Calculated properties

Within r²SCAN, LuMgCd2 in Fm-3m is found to have a density of 7.97 g/cc, a decomposition energy ΔE_d (compound minus competing phases) of -47 meV/atom, a cohesive energy of the solid of 2.33 eV/atom and a DOS at the Fermi level of 0.31 per eV per atom.